Relaxed structures from a DFT study of Cu on Al's site at the Sb core of the 30° Shockley partial in AlSb (F-43m)

They can include metastable forms and reference structures, such as a clean host or a free molecule. Learned potentials proposed many of the starting structures, and made any amorphous part.

The defect in the dipole's cell (Al287CuSb288, charge +2), relaxed in r2SCAN:
576
Lattice="23.3494 -21.4254 1.0394 22.1577 21.4254 -0.9375 0 0 17.4789" pbc="T T T"
Sb 13.612 10.241 -0.409
Al 16.152 11.121 -0.271
Al 31.297 11.156 -0.326
Sb 18.731 6.686 -0.223
Sb 26.311 6.673 -0.182
Al 21.26 7.564 -0.183
Al 28.826 7.561 -0.238
Sb 21.229 10.239 -0.198
Sb 28.794 10.237 -0.241
Al 23.753 11.124 -0.19
Sb 16.182 13.806 -0.239
Al 18.719 14.692 -0.163
Al 26.274 14.693 -0.181
Al 26.387 3.998 -0.12
Sb 23.756 13.8 -0.149
Sb 18.792 17.372 -0.065
Sb 26.306 17.368 -0.092
Al 24.005 0.434 0.037
Al 16.582 0.455 0.028
Al 21.328 18.281 -0.041
Sb 14.108 -0.343 0.247
Al 29.275 -3.123 0.252
Sb 34.464 -3.918 0.415
Al 14.133 -3.052 0.363
Al 11.683 -6.81 0.522
Al 34.445 -6.625 0.521
Sb 11.717 -4.165 0.552
Sb 9.143 -7.609 0.651
Al 6.652 -3.142 0.777
Al 37.023 -3.075 0.907
Sb 6.708 -0.455 0.935
Al 4.258 0.487 1.051
Sb 44.898 -0.463 1.171
Al 42.397 0.448 1.241
Sb 4.604 3.144 1.315
Sb 37.196 -0.414 1.379
Al 7.175 4.008 1.387
Sb 7.236 6.689 1.488
Al 37.577 4.083 1.616
Sb 12.402 2.942 1.725
Sb 37.619 6.745 1.665
Al 9.793 7.527 1.687
Sb 35.072 3.254 1.813
Sb 14.888 6.629 1.849
Al 32.586 7.626 1.808
Sb 32.569 10.29 1.837
Al 12.344 11.157 1.753
Al 14.925 3.92 1.917
Sb 30.094 6.682 1.939
Al 17.429 7.533 1.948
Sb 17.417 10.221 1.926
Al 30.16 4.004 2.005
Sb 22.525 6.672 2.011
Al 25.047 7.559 2.003
Sb 25.015 10.235 1.991
Al 19.953 11.113 1.984
Al 27.534 11.124 1.95
Sb 19.972 13.796 2.025
Sb 27.531 13.8 1.988
Al 22.5 14.691 2.043
Sb 10.536 -0.525 2.1
Sb 32.744 -0.459 2.118
Sb 20.075 3.113 2.06
Sb 27.654 3.107 2.069
Al 22.597 3.998 2.077
Sb 22.559 17.371 2.141
Al 25.083 18.281 2.115
Sb 25.305 -0.459 2.218
Al 20.239 0.444 2.242
Al 27.817 0.432 2.18
Sb 17.734 -0.443 2.284
Cu 12.854 0.461 2.334
Sb 20.396 -18.297 2.396
Al 22.916 -17.388 2.354
Sb 22.991 -14.713 2.445
Sb 22.932 -4.012 2.377
Al 17.881 -3.114 2.412
Al 25.455 -3.13 2.381
Al 17.971 -13.798 2.511
Al 25.52 -13.823 2.45
Sb 17.977 -11.127 2.542
Sb 25.547 -11.145 2.484
Al 28.081 -10.262 2.528
Al 20.496 -10.244 2.489
Sb 20.472 -7.571 2.473
Sb 28.074 -7.583 2.499
Al 22.994 -6.687 2.452
Sb 15.374 -4.001 2.528
Sb 30.567 -4.017 2.479
Al 33.093 -3.085 2.533
Al 15.421 -6.68 2.563
Al 30.608 -6.697 2.579
Al 35.056 0.714 2.627
Sb 33.167 -11.194 2.682
Al 12.934 -10.27 2.68
Sb 12.922 -7.602 2.722
Sb 35.715 -7.567 2.736
Al 10.421 -3.174 2.662
Al 7.885 -6.728 2.847
Sb 7.912 -4.057 2.916
Al 38.263 -6.712 2.974
Al 8.17 0.435 3.014
Sb 38.324 -4.028 3.07
Al 40.883 -3.149 3.164
Sb 3.08 -0.461 3.24
Al 0.587 0.458 3.306
Sb 41.15 -0.478 3.406
Al 38.65 0.397 3.519
Sb 8.478 3.071 3.559
Sb 38.799 3.1 3.755
Al 11.083 3.81 3.884
Sb 11.084 6.552 3.878
Al 36.365 7.62 3.866
Al 33.869 4.179 4.006
Sb 33.828 6.82 4.001
Al 13.605 7.518 4.012
Sb 13.609 10.223 3.958
Al 31.307 11.148 4.04
Sb 18.713 6.659 4.149
Al 28.831 7.569 4.128
Sb 28.797 10.244 4.126
Al 16.146 11.118 4.1
Sb 16.169 13.807 4.133
Sb 16.233 3.08 4.153
Sb 31.427 3.104 4.178
Al 18.768 3.98 4.221
Al 26.386 3.996 4.246
Sb 26.317 6.672 4.185
Al 21.244 7.55 4.186
Sb 21.224 10.228 4.171
Al 23.75 11.12 4.178
Sb 23.763 13.8 4.217
Al 18.708 14.689 4.211
Al 26.285 14.697 4.187
Al 31.524 0.405 4.328
Sb 23.874 3.107 4.271
Sb 18.769 17.37 4.317
Sb 26.341 17.377 4.273
Al 21.304 18.277 4.335
Sb 21.537 -0.454 4.415
Sb 29.022 -0.465 4.41
Al 16.354 0.407 4.424
Al 24.042 0.436 4.394
Sb 24.16 -18.289 4.537
Al 26.698 -17.384 4.546
Sb 13.819 -0.494 4.483
Al 19.14 -17.396 4.595
Sb 26.779 -14.708 4.639
Al 21.731 -13.819 4.637
Sb 24.26 -7.578 4.646
Sb 19.153 -4.015 4.593
Sb 26.733 -4.023 4.588
Al 21.664 -3.125 4.555
Al 29.26 -3.13 4.63
Sb 19.212 -14.716 4.681
Al 29.321 -13.827 4.703
Sb 21.75 -11.142 4.672
Sb 29.358 -11.144 4.725
Al 24.276 -10.255 4.665
Al 16.72 -10.244 4.737
Sb 16.697 -7.574 4.73
Al 19.212 -6.686 4.661
Al 26.79 -6.699 4.671
Al 14.125 -3.124 4.733
Sb 14.212 -11.148 4.835
Al 31.902 -10.267 4.842
Sb 31.918 -7.568 4.786
Sb 34.484 -3.917 4.779
Al 11.628 -6.678 4.891
Al 34.451 -6.626 4.887
Sb 11.602 -3.981 4.912
Sb 9.132 -7.606 5.018
Al 6.709 -3.151 5.142
Al 35.113 0.713 5.243
Al 37.063 -3.108 5.257
Sb 6.962 -0.471 5.253
Al 4.439 0.455 5.385
Sb 44.817 -0.464 5.565
Al 42.318 0.45 5.649
Sb 37.429 -0.481 5.727
Sb 4.631 3.128 5.676
Al 7.19 4 5.738
Sb 7.246 6.681 5.845
Al 37.601 4.086 5.953
Sb 37.626 6.748 6.034
Al 9.805 7.507 6.036
Sb 35.114 3.231 6.139
Al 12.344 11.154 6.119
Sb 12.393 3.005 6.187
Sb 14.893 6.643 6.228
Al 32.577 7.633 6.211
Sb 32.564 10.292 6.219
Al 14.931 3.955 6.306
Al 30.149 4.007 6.342
Sb 30.087 6.683 6.308
Al 17.43 7.544 6.318
Sb 17.422 10.227 6.294
Al 27.526 11.11 6.321
Sb 20.072 3.108 6.423
Sb 27.645 3.105 6.438
Al 22.594 3.993 6.443
Sb 22.522 6.667 6.377
Al 25.043 7.551 6.368
Sb 25.008 10.226 6.36
Al 19.955 11.115 6.352
Sb 19.978 13.796 6.39
Sb 27.514 13.781 6.363
Al 22.505 14.693 6.408
Sb 32.961 -0.401 6.473
Sb 22.567 17.372 6.499
Al 25.09 18.286 6.47
Sb 17.745 -0.461 6.578
Sb 25.272 -0.464 6.609
Al 20.248 0.439 6.57
Al 27.773 0.43 6.581
Al 22.903 -17.387 6.728
Sb 20.379 -18.295 6.772
Sb 22.985 -14.711 6.817
Al 25.514 -13.814 6.822
Al 22.99 -6.69 6.827
Sb 22.928 -4.016 6.755
Sb 30.593 -3.997 6.842
Al 17.886 -3.127 6.771
Al 25.449 -3.134 6.755
Al 12.68 0.376 6.77
Al 17.976 -13.795 6.878
Sb 17.977 -11.125 6.918
Sb 25.547 -11.137 6.854
Al 28.083 -10.255 6.899
Al 20.495 -10.244 6.863
Sb 20.469 -7.572 6.85
Sb 28.083 -7.574 6.868
Al 15.432 -6.717 6.927
Al 30.62 -6.683 6.945
Sb 15.393 -4.053 6.881
Al 33.124 -3.053 6.889
Sb 33.174 -11.211 7.038
Al 12.933 -10.283 7.02
Sb 12.924 -7.623 7.019
Sb 35.711 -7.57 7.106
Al 7.866 -6.762 7.226
Al 10.378 -3.276 7.21
Sb 7.864 -4.103 7.32
Al 38.256 -6.71 7.354
Sb 38.304 -4.024 7.467
Al 40.861 -3.139 7.548
Sb 3.118 -0.455 7.538
Al 0.621 0.46 7.624
Al 8.002 0.481 7.562
Sb 10.374 -0.66 7.82
Sb 41.054 -0.46 7.829
Sb 8.459 3.111 7.946
Al 38.547 0.472 7.976
Sb 38.779 3.149 8.139
Al 36.36 7.623 8.235
Al 11.061 3.905 8.295
Sb 11.067 6.607 8.269
Sb 13.611 10.239 8.329
Al 33.867 4.059 8.351
Sb 33.851 6.73 8.36
Al 13.603 7.543 8.384
Al 31.291 11.143 8.414
Sb 16.269 3.105 8.525
Sb 31.392 3.13 8.536
Sb 18.725 6.678 8.518
Al 28.822 7.554 8.501
Sb 21.226 10.235 8.542
Sb 28.788 10.227 8.497
Al 16.151 11.122 8.468
Al 23.75 11.12 8.549
Sb 16.181 13.806 8.499
Al 31.609 0.466 8.616
Sb 23.867 3.104 8.642
Al 18.793 4.004 8.589
Al 26.383 3.994 8.618
Sb 26.306 6.667 8.557
Al 21.253 7.558 8.556
Sb 23.753 13.798 8.589
Al 18.719 14.692 8.576
Al 26.271 14.689 8.558
Sb 26.3 17.365 8.646
Sb 29.101 -0.456 8.743
Sb 18.79 17.372 8.674
Al 21.327 18.28 8.699
Sb 21.486 -0.453 8.793
Al 16.567 0.449 8.776
Al 24 0.432 8.775
Sb 24.169 -18.289 8.897
Al 26.707 -17.387 8.902
Al 21.651 -3.124 8.928
Sb 14.112 -0.494 8.879
Al 19.137 -17.388 8.974
Sb 26.785 -14.712 8.999
Al 21.729 -13.817 9.01
Sb 21.753 -11.141 9.044
Al 24.279 -10.253 9.037
Sb 24.266 -7.576 9.016
Al 19.198 -6.687 9.035
Al 26.796 -6.694 9.039
Sb 19.138 -4.013 8.969
Sb 26.744 -4.017 8.955
Al 29.274 -3.125 8.991
Sb 19.209 -14.709 9.056
Al 29.328 -13.837 9.065
Sb 29.361 -11.152 9.09
Al 16.708 -10.252 9.115
Sb 16.684 -7.583 9.115
Al 14.146 -3.169 9.066
Sb 14.189 -11.132 9.209
Al 31.905 -10.276 9.202
Sb 31.916 -7.576 9.151
Sb 34.465 -3.92 9.152
Al 11.685 -6.86 9.253
Al 34.445 -6.627 9.257
Sb 11.712 -4.233 9.269
Sb 9.135 -7.628 9.388
Al 6.646 -3.147 9.516
Al 37.022 -3.075 9.646
Sb 6.697 -0.456 9.68
Al 4.248 0.487 9.789
Sb 44.895 -0.463 9.912
Al 42.396 0.448 9.981
Sb 37.197 -0.415 10.118
Sb 4.606 3.144 10.054
Al 7.177 4.011 10.125
Sb 7.237 6.69 10.226
Al 37.575 4.084 10.357
Sb 37.617 6.747 10.407
Al 9.792 7.54 10.421
Sb 12.439 3.069 10.542
Al 32.584 7.624 10.548
Al 12.345 11.164 10.49
Sb 35.071 3.254 10.553
Sb 14.909 6.678 10.594
Sb 32.566 10.283 10.576
Sb 10.436 -0.665 10.745
Al 14.966 4 10.674
Al 30.16 4.002 10.743
Sb 22.524 6.672 10.749
Sb 30.093 6.678 10.679
Al 17.444 7.564 10.689
Al 25.045 7.555 10.742
Sb 17.428 10.243 10.666
Sb 25.011 10.23 10.731
Al 19.96 11.126 10.724
Al 27.529 11.116 10.69
Sb 27.521 13.788 10.727
Sb 20.074 3.115 10.798
Sb 27.653 3.104 10.807
Al 22.597 3.997 10.815
Sb 19.977 13.806 10.765
Al 22.504 14.696 10.783
Sb 32.745 -0.461 10.857
Al 27.817 0.43 10.917
Sb 22.562 17.375 10.881
Al 25.086 18.283 10.856
Sb 25.304 -0.46 10.954
Sb 17.731 -0.447 11.024
Al 12.824 0.448 11.002
Al 20.238 0.447 10.978
Sb 20.395 -18.296 11.136
Al 22.914 -17.388 11.093
Sb 22.931 -4.014 11.12
Al 25.455 -3.132 11.121
Sb 22.991 -14.713 11.185
Al 25.52 -13.823 11.189
Sb 25.548 -11.145 11.223
Al 20.494 -10.245 11.232
Sb 20.471 -7.572 11.217
Sb 28.075 -7.584 11.237
Al 22.993 -6.688 11.193
Sb 30.569 -4.021 11.215
Al 17.879 -3.118 11.152
Al 17.969 -13.797 11.255
Sb 17.974 -11.126 11.292
Al 28.082 -10.262 11.265
Al 15.42 -6.697 11.308
Al 30.611 -6.7 11.314
Sb 15.378 -4.025 11.268
Al 33.093 -3.086 11.27
Sb 33.168 -11.188 11.416
Al 12.933 -10.277 11.425
Al 10.404 -3.275 11.38
Al 35.055 0.714 11.367
Sb 12.919 -7.615 11.468
Sb 35.716 -7.563 11.474
Al 7.874 -6.751 11.585
Al 38.263 -6.708 11.712
Sb 7.888 -4.088 11.652
Al 8.163 0.461 11.748
Sb 38.324 -4.026 11.809
Al 40.884 -3.148 11.904
Sb 3.081 -0.46 11.984
Al 0.588 0.459 12.046
Sb 41.15 -0.477 12.146
Al 38.65 0.398 12.259
Sb 8.499 3.088 12.294
Sb 38.798 3.1 12.494
Sb 11.074 6.615 12.635
Al 36.364 7.623 12.611
Al 11.081 3.912 12.66
Al 33.869 4.181 12.746
Sb 33.827 6.821 12.742
Sb 13.612 10.246 12.7
Al 13.608 7.551 12.754
Al 16.15 11.133 12.839
Al 31.308 11.148 12.779
Sb 16.256 3.116 12.901
Sb 31.426 3.103 12.917
Sb 18.724 6.677 12.889
Sb 26.319 6.673 12.924
Al 21.253 7.56 12.927
Al 28.832 7.57 12.867
Sb 21.23 10.238 12.911
Sb 28.797 10.243 12.866
Al 23.755 11.126 12.919
Sb 16.173 13.818 12.873
Al 26.289 14.7 12.927
Sb 23.877 3.109 13.008
Al 18.79 4.002 12.965
Al 26.389 3.997 12.985
Sb 23.768 13.806 12.958
Al 18.711 14.696 12.951
Sb 26.348 17.381 13.013
Sb 21.541 -0.451 13.15
Sb 29.023 -0.467 13.147
Al 24.046 0.438 13.131
Al 31.525 0.405 13.066
Sb 18.773 17.376 13.057
Al 21.308 18.279 13.075
Al 16.409 0.453 13.177
Sb 24.16 -18.288 13.275
Al 19.139 -17.396 13.335
Al 26.698 -17.384 13.284
Sb 19.149 -4.013 13.335
Sb 26.734 -4.024 13.327
Al 21.662 -3.122 13.296
Sb 13.881 -0.451 13.319
Sb 19.212 -14.717 13.423
Sb 26.78 -14.708 13.378
Al 21.731 -13.82 13.377
Al 29.321 -13.823 13.44
Sb 21.752 -11.142 13.413
Al 24.278 -10.255 13.404
Sb 24.262 -7.578 13.385
Al 19.208 -6.684 13.403
Al 26.793 -6.7 13.409
Al 14.099 -3.117 13.438
Al 29.263 -3.131 13.367
Sb 29.36 -11.141 13.463
Al 16.714 -10.234 13.488
Sb 16.689 -7.56 13.488
Sb 31.919 -7.563 13.524
Sb 34.484 -3.914 13.518
Sb 14.21 -11.145 13.584
Al 31.902 -10.258 13.576
Al 11.625 -6.671 13.633
Al 34.453 -6.622 13.625
Sb 11.589 -3.975 13.661
Sb 9.132 -7.609 13.757
Al 6.717 -3.15 13.883
Al 37.064 -3.107 13.997
Sb 6.983 -0.469 13.993
Al 35.112 0.713 13.982
Al 4.453 0.456 14.122
Sb 44.821 -0.463 14.307
Al 42.321 0.45 14.389
Sb 4.633 3.13 14.412
Sb 37.428 -0.481 14.467
Al 7.19 4.007 14.472
Sb 7.246 6.689 14.582
Al 37.601 4.085 14.693
Sb 37.627 6.747 14.775
Al 9.794 7.547 14.781
Sb 12.396 3.055 14.926
Sb 35.112 3.231 14.878
Al 12.345 11.166 14.861
Sb 14.9 6.666 14.965
Sb 30.089 6.687 15.048
Al 32.58 7.638 14.951
Sb 17.427 10.238 15.032
Sb 32.566 10.298 14.96
Al 14.941 3.982 15.053
Al 30.151 4.009 15.082
Sb 22.53 6.675 15.117
Al 17.437 7.558 15.058
Al 25.05 7.558 15.108
Sb 25.014 10.232 15.1
Al 19.96 11.122 15.092
Al 27.531 11.117 15.06
Sb 19.982 13.802 15.13
Sb 27.521 13.789 15.103
Al 22.509 14.696 15.148
Sb 32.959 -0.4 15.213
Sb 20.088 3.119 15.164
Sb 27.646 3.107 15.178
Al 22.607 4.001 15.183
Sb 22.572 17.375 15.239
Al 25.096 18.288 15.211
Sb 25.274 -0.462 15.347
Sb 17.776 -0.449 15.316
Al 27.776 0.432 15.319
Al 20.271 0.451 15.31
Sb 20.38 -18.296 15.511
Al 22.904 -17.387 15.467
Sb 22.929 -4.014 15.494
Al 17.877 -3.116 15.509
Al 25.451 -3.132 15.494
Sb 22.987 -14.711 15.556
Al 17.976 -13.795 15.619
Al 25.516 -13.814 15.561
Sb 25.549 -11.137 15.593
Al 28.085 -10.254 15.638
Al 20.497 -10.243 15.603
Sb 20.471 -7.57 15.59
Sb 28.085 -7.572 15.608
Al 22.992 -6.688 15.565
Sb 15.361 -3.98 15.63
Sb 30.593 -3.995 15.582
Al 33.125 -3.051 15.628
Al 12.702 0.454 15.589
Sb 17.978 -11.123 15.659
Al 15.415 -6.666 15.676
Al 30.622 -6.681 15.685
Sb 33.168 -11.181 15.785
Al 12.932 -10.266 15.766
Sb 12.918 -7.598 15.77
Sb 35.712 -7.56 15.848
Al 7.873 -6.75 15.964
Al 10.383 -3.216 15.966
Al 38.258 -6.705 16.095
Sb 7.881 -4.09 16.062
Sb 38.306 -4.021 16.208
Al 40.863 -3.138 16.288
Sb 3.129 -0.452 16.276
Al 8.023 0.49 16.306
Al 0.629 0.461 16.363
Sb 10.401 -0.61 16.61
Sb 41.055 -0.46 16.569
Al 38.547 0.471 16.715
Sb 8.453 3.125 16.68
Sb 38.78 3.147 16.878
Al 11.049 3.925 17.037
Sb 11.062 6.63 17.003
Al 36.361 7.625 16.974
Al 33.868 4.06 17.091
Sb 33.852 6.734 17.099
Al 13.602 7.542 17.124
Sb 16.291 3.117 17.256
Sb 31.392 3.132 17.276
Al 18.809 4.015 17.329
Al 31.609 0.467 17.356
Sb 23.872 3.108 17.383
Sb 29.101 -0.454 17.484
Sb 21.494 -0.449 17.535
Sb 24.171 -18.288 17.635
Al 26.709 -17.387 17.641
Al 19.139 -17.39 17.712
Sb 26.785 -14.711 17.739
Al 21.732 -13.818 17.749
Sb 19.135 -4.007 17.704
Sb 26.745 -4.015 17.694
Al 21.65 -3.121 17.664
Sb 19.211 -14.712 17.793
Al 29.329 -13.836 17.805
Sb 29.36 -11.15 17.832
Sb 21.756 -11.141 17.782
Al 24.281 -10.252 17.776
Al 16.707 -10.24 17.85
Sb 16.679 -7.564 17.847
Sb 24.268 -7.575 17.754
Al 19.199 -6.68 17.772
Al 26.798 -6.692 17.778
Sb 14.191 -11.127 17.947
Al 31.901 -10.267 17.95
Sb 31.913 -7.568 17.897
